DFT results

Compound, Symmetry, Case, Method, Remark, Result
TiC, #225, "Mg impurity, element-rich limits at μi = μi(pure element) or where a vacancy formation energy reaches zero, other compounds neglected", RPBE on r2SCAN geometries, not checked against measurements, "activation energy for interstitial diffusion at equilibrium under Ti-rich conditions, referenced to the most stable site 6.18 eV; activation energy for interstitial diffusion at equilibrium under C-rich conditions, referenced to the most stable site 6.68 eV"
HfC, #225, "Cu impurity, element-rich limits at μi = μi(pure element) or where a vacancy formation energy reaches zero, other compounds neglected", DFT-r2SCAN, not checked against measurements, "activation energy for interstitial diffusion at equilibrium under Hf-rich conditions, referenced to the most stable site 4.76 eV; activation energy for interstitial diffusion at equilibrium under C-rich conditions, referenced to the most stable site 3.31 eV"